HfCo2Ga [Fm-3m]; HISS; density of states within about 0.2 eV of the Fermi level: 0.318 states/eV per atom; spin polarisation near the Fermi level: -35.55 %; largest spin moment on one atom: 1.792 μB
Ta₂W₃Mo₂ [R3̄m, #166]; LDA; density of states within about 0.2 eV of the Fermi level: 0.403 states/eV per atom
Ni3In [Pm-3m]; PBEsol; density of states within about 0.2 eV of the Fermi level: 1.035 states/eV per atom; mean Fermi velocity: 2.305 10⁵ m/s; spin polarisation near the Fermi level: -46.23 %; largest spin moment on one atom: 0.247 μB
CuInSn [F4̄3m, #216]; r2SCAN; density of states within about 0.2 eV of the Fermi level: 0.342 states/eV per atom; mean Fermi velocity: 11.85 10⁵ m/s; shear modulus (Hill average): 26.95 GPa; Young's modulus (Hill average): 72.03 GPa; elastic constant C11: 114.1 GPa; elastic constant C12: 53.13 GPa
Sc2HfO2 [Immm], on the lattice of Sc2HfN2; HSE06; density of states within about 0.2 eV of the Fermi level: 0.522 states/eV per atom
PbHgSeTe [P6̄m2, #187]; HSE06; density of states within about 0.2 eV of the Fermi level: 0.087 states/eV per atom
MoSi2-type Au₂Al, ε_biax = +1% in the (001) plane; WC; density of states within about 0.2 eV of the Fermi level: 0.249 states/eV per atom; mean Fermi velocity: 11.39 10⁵ m/s
V₂Co [I4/mcm, #140]; BEEF-vdW; density of states within about 0.2 eV of the Fermi level: 1.167 states/eV per atom; shear modulus (Hill average): 63.65 GPa; Young's modulus (Hill average): 172.9 GPa; elastic constant C11: 293.1 GPa; elastic constant C12: 178.7 GPa; elastic constant C13: 133.3 GPa